Calculated properties

orthorhombic RbBi(SCN)4 in P21212 / r2SCAN meta-GGA (remark: without LO-TO splitting) / top optical phonon: 2106 cm-1
tetragonal NaS2 in I-42d / r2SCAN meta-GGA / electronic permittivity: 4.24 / ionic permittivity: 3.98 / refractive index: 2.06 / birefringence: 0.211 / reflectance below the gap: 0.120 / electronic polarisability: 8.40 Å³ per formula unit
triclinic La2Mo2O9 in P1, n-type carriers / HSE06+SOC (remark: The electrons are so heavy that they may hop rather than move in bands, which the calculation assumes) / Seebeck coefficient at 300 K (doping 1e+18 per cm³): -694 μV/K / Seebeck coefficient at 300 K (doping 1e+19 per cm³): -496 μV/K / Seebeck coefficient at 300 K (doping 1e+20 per cm³): -298 μV/K / Seebeck coefficient at 300 K (doping 1e+21 per cm³): -102 μV/K
phenakite-type Li2SeO4, calculated at 600 K / r2SCAN meta-GGA / lattice thermal conductivity: 2.2 W/(m K) / isotopically pure lattice thermal conductivity: 2.2 W/(m K) / lattice thermal conductivity in 100 nm grains: 1.9 W/(m K) / lattice thermal diffusivity: 0.72 mm²/s / isochoric heat capacity: 2.98 MJ/(m³ K) / heat capacity weighted anharmonic linewidth percent of frequency: 5.8
ScRuSbO6 in P42nm / HSE06 hybrid DFT / electronic permittivity: 5.19 / refractive index: 2.28 / birefringence: 0.167 / reflectance below the gap: 0.152 / electronic polarisability: 14.3 Å³ per formula unit
orthorhombic CaPdIn in Pnma / r2SCAN meta-GGA / phonon energy below which half of the resistivity at 77 K lies: 9.1 meV
KBe2(BO3)F2 in R32, electrons / r²SCAN+SOC / Seebeck coefficient at 600 K (doping 1e+18 per cm³): -515 μV/K / Seebeck coefficient at 600 K (doping 1e+19 per cm³): -319 μV/K / Seebeck coefficient at 600 K (doping 1e+20 per cm³): -140 μV/K
orthorhombic Ag4Bi2O5 in Pnna / r2SCAN meta-GGA / rms displacement at 298 K (O, a): 0.112 Å / rms displacement at 298 K (O, b): 0.143 Å / rms displacement at 298 K (O, c): 0.121 Å
cubic Na3Sb, n-type carriers / r²SCAN+SOC (remark: The undoped crystal's own electrons and holes change the coefficient by 10 μV/K or more up to 10¹⁸ per cm³ at 900 K, and the second set's often at heavier doping and lower temperature too. Those values hang on the gap, and on giving electrons and holes the same relaxation time. r2SCAN usually makes a gap too narrow. HSE06 gives these bands a gap of 0.96 eV) / highest power factor over relaxation time (300 K): 8.2 ×10¹⁰ W/(m K² s) / highest power factor over relaxation time (600 K): 22 ×10¹⁰ W/(m K² s) / highest power factor over relaxation time (900 K): 41 ×10¹⁰ W/(m K² s)
tetragonal KGa3 in I-4m2 / r2SCAN meta-GGA / largest shear thickness coupling k2: 0.2 % / largest clamped film e31f: 0.12 C/m² / largest harvesting figure: 0.06 GPa
orthorhombic Rb2S5 in P212121 / r²SCAN+rVV10 / rms displacement at 298 K (Rb, a): 0.165 Å / rms displacement at 298 K (Rb, b): 0.156 Å / rms displacement at 298 K (Rb, c): 0.164 Å / rms displacement at 298 K (S, a): 0.161 Å / rms displacement at 298 K (S, b): 0.175 Å / rms displacement at 298 K (S, c): 0.174 Å
orthorhombic InGa2N3 in Cmc21 / r²SCAN+SOC / undoped Seebeck coefficient with scattering by density of states (900 K): -738 μV/K
Cu3VO6 in Cmc21 / r2SCAN meta-GGA / nearest neighbours (V–O): 1.66 Å / nearest neighbours (Cu–O): 1.83 Å
cinnabar-type HgSe, p-type transport / r²SCAN+SOC (remark: The undoped crystal's own electrons and holes change the coefficient by 10 μV/K or more up to 10¹⁸ per cm³ at 900 K, and the second set's often at heavier doping and lower temperature too. Those values hang on the gap, and on giving electrons and holes the same relaxation time. r2SCAN usually makes a gap too narrow. HSE06 gives these bands a gap of 1.40 eV) / Seebeck coefficient at 900 K (doping 1e+18 per cm³): 511 μV/K / Seebeck coefficient at 900 K (doping 1e+19 per cm³): 546 μV/K / Seebeck coefficient at 900 K (doping 1e+20 per cm³): 352 μV/K / Seebeck coefficient at 900 K (doping 1e+21 per cm³): 162 μV/K
tetragonal Pt2RhSn in P4/mmm / r2SCAN meta-GGA / plasma energy (a): 3.2 eV / plasma energy (c): 3.6 eV
monoclinic La2SiO4(CN2) in P21/c, p-type transport / r²SCAN+SOC / Seebeck coefficient at 300 K (doping 1e+18 per cm³): 680 μV/K / Seebeck coefficient at 300 K (doping 1e+19 per cm³): 482 μV/K / Seebeck coefficient at 300 K (doping 1e+20 per cm³): 286 μV/K / Seebeck coefficient at 300 K (doping 1e+21 per cm³): 108 μV/K
Ca3TeS2 in P-3m1, electrons / HSE06+SOC / highest power factor over relaxation time (300 K): 10 ×10¹⁰ W/(m K² s) / highest power factor over relaxation time (600 K): 28 ×10¹⁰ W/(m K² s) / highest power factor over relaxation time (900 K): 51 ×10¹⁰ W/(m K² s)
monoclinic NaCoH2BP2O9 in P21/c / HSE06 hybrid DFT / electronic permittivity: 2.48 / refractive index: 1.57 / birefringence: 0.027 / reflectance below the gap: 0.050 / electronic polarisability: 13.4 Å³ per formula unit
hexagonal Sc6NiTe2 in P-62m / r2SCAN meta-GGA (remark: without LO-TO splitting) / top optical phonon: 243 cm-1
rhombohedral CoCrO3 in R-3 / r²SCAN+U and HSE06 / strongest infrared line: 583 cm-1 / strongest infrared line's intensity: 1127 km/mol / total infrared intensity: 3066 km/mol / highest polar longitudinal frequency: 735 cm-1
triclinic BaPdF5 in P-1 / HSE06 hybrid DFT / electronic permittivity: 2.94 / refractive index: 1.71 / birefringence: 0.227 / reflectance below the gap: 0.069 / electronic polarisability: 9.73 Å³ per formula unit
Y3CuSiS7 in P63 / r2SCAN meta-GGA / highest phonon frequency: 573 cm-1 / highest longitudinal phonon frequency at gamma: 573 cm-1 / mean phonon frequency: 228 cm-1 / Debye temperature of the mean phonon frequency: 438 K / widest phonon gap: 96 cm-1 / zero point energy: 42.4 meV/atom
rhombohedral Pt3Sn4 in R-3m / PBEsol+SOC / plasma energy (a): 6.3 eV / plasma energy (c): 4.2 eV
hexagonal SrAgP in P63/mmc / r2SCAN meta-GGA (remark: without LO-TO splitting) / top optical phonon: 241 cm-1